Simulation summary

Compound; Space group; Case; Theory; Remark; Electron band mass [m_e]
monoclinic Y4Sc2InGaN8; Cm, No. 8; (001) in-plane biaxial strain of -2.4%; GGA-PBEsol; -; 0.28
monoclinic Li3Cu5O4; C2, No. 5; cell parameters taken from In3Cu5O4; PBEsol+U+D3(BJ); doubtful: a control may not isolate what it is meant to, or may not be quite as described; 1.31
monoclinic YSc4InN6; Cm, No. 8; -1.5% axial strain in the [010] direction; GGA-PBEsol; -; 0.26
Zn2SnSiO6; R3; +1.2% biaxial strain in the (0001) plane; PW91; -; 0.25
2H-WSe2; -; -; LDA+SOC; -; 0.44
tetragonal NaBr2F; P4/mmm, No. 123; -; GGA-PBEsol; -; 0.33
hexagonal Y2InGaO6; P-6m2, No. 187; +2% axial strain in the [11-20] direction; LDA; -; 0.37
InAl3N4; Pm; -; GGA-PBE; -; 0.24
ZnSiS3; R3c; -; PBE+D3; -; 0.16
Pb3Ti2SnO9; P4/mmm; -; r²SCAN; -; 0.75
rhombohedral ZnHfO3; R3c, No. 161; -; PW91; -; 0.40
orthorhombic BaSrZr2O6; Cmmm, No. 65; -; GGA-PBE; -; 0.53
trigonal InGa2N3; P3m1, No. 156; -; GGA-PBEsol; -; 0.07
WSe3; P4/ncc; -; r2SCAN+D3(BJ); -; 0.36
GeSc2SeTe3; Imm2; at 0.5 GPa; GGA-PBE; doubtful: the gap is so narrow that the bands may be inverted; 0.36
Al4Se3S; -; 2D form; PBE+D3(BJ); doubtful; 0.47
monoclinic SiGeO4; P21/c, No. 14; -; GGA-PBEsol; -; 0.36
Pb4AsTe2Br; P-1; P-1 order; GGA-PBE; doubtful; 0.16
orthorhombic CaCdS2O8; Amm2, No. 38; -; GGA-PBEsol; -; 0.52
tetragonal ZnSc2Se4; I-42m, No. 121; cell parameters taken from ZnIn2Se4; GGA-PBE; -; 0.61
trigonal GaAlBP3; P3m1, No. 156; -; GGA-PBE; doubtful; 0.24
tetragonal Sr2ZrTiO6; P4/mmm, No. 123; -; r²SCAN; -; 0.68
monoclinic Na2HfWO6; C2, No. 5; -; GGA-PBE; doubtful; 3.14
rhombohedral PI3; R-3, No. 148; -; GLLB-SC; -; 0.79